PBEsol run on Mg-doped antipolar orthorhombic Pbca ZrO2 with 3.12% Mg on the cation sites and 1.56% charge-compensating O vacancies on the O sites, on a (111) polar-phase template at +2% epitaxial strain, in its own energetically favored orientation, one Zr31MgO63 quasirandom configuration (remark: not checked against measurements) finished: pseudocubic short-axis length = 5.077 Å, bpc (apc ≤ bpc ≤ cpc) = 5.114 Å, longest pseudocubic lattice parameter = 5.295 Å
LDA run on Y-doped antipolar orthorhombic Pbca Hf0.5Zr0.5O2 with 6.25% Y on the cation sites and 1.56% charge-compensating O vacancies on the O sites, on a (111) polar-phase template at +1% epitaxial strain, in its own energetically favored orientation, one Hf15Zr15Y2O63 quasirandom configuration (remark: not checked against measurements) finished: pseudocubic short-axis length = 5.012 Å, bpc (apc ≤ bpc ≤ cpc) = 5.064 Å, longest pseudocubic lattice parameter = 5.220 Å
LDA run on t-phase ZrO2 (P42/nmc) with 6.25% Gd (cation-site basis) and 1.56% compensating O vacancies (O-site basis), on a (111) polar-phase template at -3% epitaxial strain, in its own energetically favored orientation, one Zr30Gd2O63 quasirandom configuration (remark: not checked against measurements; the tetragonal cell is distorted, and is tetragonal only on average) finished: pseudocubic short-axis length = 5.043 Å, bpc (apc ≤ bpc ≤ cpc) = 5.056 Å, longest pseudocubic lattice parameter = 5.094 Å
r2SCAN run on tetragonal P42/nmc ZrO2 with Si substituting 6.25% of the cations, on a (111) polar-phase template at -3% epitaxial strain, in its own energetically favored orientation, one Zr30Si2O64 quasirandom configuration (remark: not checked against measurements; the tetragonal cell is distorted, and is tetragonal only on average) finished: pseudocubic short-axis length = 5.060 Å, bpc (apc ≤ bpc ≤ cpc) = 5.065 Å, longest pseudocubic lattice parameter = 5.276 Å